monoclinic HfO2 (P21/c), niobium-barium pair (Nb_Hf–Ba_Hf) by DFT-HSE06 (remark: the host may rearrange around Ba_Hf–Nb_Hf(+1)) -> metastable transition level above valence band (+1/0) 1.44 eV, metastable transition level below conduction band (+1/0) 4.25 eV